With DFT (r2SCAN), we obtain for HfO8VW2 (P-4m2) (at the lattice parameters of HfTi2VO8) an average nearest-neighbour interatomic distance of 1.946 angstrom and an avg. NN distance at the W site (6 neighbors) of 1.971 angstrom.

Calculations on MgO2Sn (P4mm) (at the lattice parameters of CdSnO2) with rVV10 yield an average nearest-neighbour interatomic distance of 2.111 angstrom and an avg. NN distance at the Mg site (4 neighbors) of 2.054 angstrom.

Calculations on MoN2W (R3) (ε_biax = +2.4% in the (11-20) plane, all other strains zero) with DFT (PBEsol) yield an average nearest-neighbour interatomic distance of 2.192 angstrom, a minimum first-shell distance around W of 2.181 angstrom and a d_max from W to its first coordination shell of 2.207 angstrom.

With PBE+D3(BJ), we obtain for 1T-niobium(IV) telluride (P-3m1) (+2.25% shear deformation between [1-100] and [0001]) an average nearest-neighbour interatomic distance of 2.786 angstrom, a minimum first-shell distance around Te of 2.786 angstrom and a d_max from Te to its first coordination shell of 2.795 angstrom.

With DFT-LDA, we obtain for Zn2GaAl3O8 (Cm) (-4.5% biaxial strain in the (010) plane, other dimensions held) an average nearest-neighbour interatomic distance of 1.820 angstrom, a minimum first-shell distance around Ga of 1.761 angstrom and a d_max from Ga to its first coordination shell of 1.930 angstrom.

Calculations on GaInS2 (P-6m2) (ε_biax = +2.25% in the (0001) plane, all other strains zero) with PBE+D3(BJ) yield an average nearest-neighbour interatomic distance of 2.468 angstrom, a minimum first-shell distance around Ga of 2.418 angstrom and a d_max from Ga to its first coordination shell of 2.467 angstrom.

With DFT (PBEsol), we obtain for Y2Sc2GaN5 (R3m) (on the lattice of Y2Sc2InN5) an average nearest-neighbour interatomic distance of 2.308 angstrom and an avg. NN distance at the Ga site (6 neighbors) of 2.256 angstrom.

Calculations on SrCoO3 (strontium cobaltate) (Pm-3m) (at the lattice parameters of SrSnO3) with DFT (PBEsol) yield an average nearest-neighbour interatomic distance of 2.201 angstrom and an avg. NN distance at the Co site (6 neighbors) of 2.033 angstrom.

With DFT (PBE), we obtain for ZrTaNbN3 (Imm2) (+1% uniaxial strain along [100], other dimensions held) an average nearest-neighbour interatomic distance of 2.217 angstrom, a minimum first-shell distance around Nb of 2.236 angstrom and a d_max from Nb to its first coordination shell of 2.338 angstrom.

Calculations on LiMnO2 (lithium manganese dioxide) (P-1) (ε_biax = -4.5% in the (001) plane, all other strains zero) with DFT (PBE) yield an average nearest-neighbour interatomic distance of 1.916 angstrom, a minimum first-shell distance around Li of 1.998 angstrom and a d_max from Li to its first coordination shell of 2.239 angstrom.

Calculations on AgCrS2 (silver chromium disulfide) (C2/m) (ε_biax = +2.4% in the (001) plane, all other strains zero) with DFT (PBEsol) yield an average nearest-neighbour interatomic distance of 2.380 angstrom, a minimum first-shell distance around S of 2.371 angstrom and a d_max from S to its first coordination shell of 2.407 angstrom.

With DFT (PBEsol), we obtain for an atomically thin sheet of Se4V3 an average nearest-neighbour interatomic distance of 2.495 angstrom, a z_max − z_min of the atomic positions of 9.614 angstrom, a lattice constant a of 3.454 angstrom and a d_avg (V site to first-shell neighbours) of 2.918 angstrom.